A-type lanthanum(III) oxide, point defect Fe_La, charge +3, spin 2, about C1 symmetry, nucleus: Fe with 4 O at 1.70 to 1.73 Å, part of the defect and with the most spin by r²SCAN on HSE06 geometries (remark: transition-metal guests' couplings missed their lab check; this charge is never the stable one; a lower, rearranged state exists; the orbital term is left out, and may be large) => ⁵⁷Fe isotropic HFC constant -8.87 MHz, anisotropic ⁵⁷Fe hyperfine coupling constant b (A∥ = a + 2b) -1.37 MHz
beta-gallia (C2/m, monoclinic), Zn_Ga-Fe_Ga complex, charge -1, spin 5/2, on the Ga site with 4 O at a mean 1.84 Å and the Ga site with 6 O at a mean 2.00 Å, about C1 symmetry, nucleus: Fe with 6 O at 1.88 to 2.17 Å, part of the defect and with the most spin by r²SCAN on HSE06 geometries (remark: transition-metal guests' couplings missed their lab check; the orbital term is left out, and may be large) => ⁵⁷Fe isotropic HFC constant -15.8 MHz, anisotropic ⁵⁷Fe hyperfine coupling constant b (A∥ = a + 2b) 0.11 MHz